{"compound": "polar orthorhombic (Pca21) HfO2 with Ca on 6.25% of the cation sites and Ta on 12.5% of the cation sites", "system": "stress-free, one quasi-random Hf26Ta4Ca2O64 cell, single domain, axis 1 the long one and 3 along the polarization as counted from fluorite", "method": "HSE06", "remark": "not checked against measurements", "piezoelectric coefficient d33 [pm/V]": -1.3, "piezoelectric coefficient d31 [pm/V]": -5.8, "piezoelectric coefficient d32 [pm/V]": -1.4, "piezoelectric coefficient d15 [pm/V]": -3.3, "piezoelectric coefficient d24 [pm/V]": 8.8, "thin-film piezoelectric coefficient d33,f along c, substrate-clamped [pm/V]": -3.19}
{"compound": "wurtzite ZnO with Ce on 4.17% of the cation sites and compensating vacancies on 4.17% of the cation sites", "system": "stress-free, one quasi-random Zn44Ce2O48 cell, single domain", "method": "HSE06", "remark": "the same calculation in r2SCAN+rVV10 missed its lab check", "piezoelectric coefficient d33 [pm/V]": 8.8, "piezoelectric coefficient d31 [pm/V]": -5.0, "piezoelectric coefficient d15 [pm/V]": -12.4, "thin-film piezoelectric coefficient d33,f along c, substrate-clamped [pm/V]": 4.35}
{"compound": "wurtzite-structure AlN containing 4.17 at.% gallium and 4.17 at.% gadolinium relative to total cations", "system": "stress-free, one quasi-random Al44Ga2Gd2N48 cell, single domain", "method": "HSE06", "remark": "the same calculation in r2SCAN+rVV10 missed its lab check", "piezoelectric coefficient d33 [pm/V]": 5.8, "piezoelectric coefficient d31 [pm/V]": -2.4, "piezoelectric coefficient d15 [pm/V]": -3.1, "thin-film piezoelectric coefficient d33,f along c, substrate-clamped [pm/V]": 4.26}
{"compound": "polar orthorhombic (Pca21) Hf0.75Zr0.25O2 with Si on 6.25% of the cation sites", "system": "stress-free, one quasi-random Hf23Zr7Si2O64 cell, single domain, axis 1 the long one and 3 along the polarization as counted from fluorite", "method": "LDA", "remark": "not checked against measurements; uncertain, as one strain is very soft", "piezoelectric coefficient d33 [pm/V]": -3.2, "piezoelectric coefficient d31 [pm/V]": -4.1, "piezoelectric coefficient d32 [pm/V]": -1.6, "piezoelectric coefficient d15 [pm/V]": -7.5, "piezoelectric coefficient d24 [pm/V]": 13.5}
{"compound": "orthorhombic Pca21 ZrO2 in which Al atoms clustered next to one another take 12.5% of the metal sites and 3.12% of the O atoms are removed to balance the charge", "system": "stress-free, Zr28Al4O62 cell, single domain, axis 1 the long one and 3 along the polarization as counted from fluorite", "method": "HSE06", "remark": "not checked against measurements; uncertain, as one strain is very soft", "piezoelectric coefficient d33 [pm/V]": -5.8, "piezoelectric coefficient d31 [pm/V]": -6.0, "piezoelectric coefficient d32 [pm/V]": -5.5, "piezoelectric coefficient d15 [pm/V]": -4.1, "piezoelectric coefficient d24 [pm/V]": 7.3}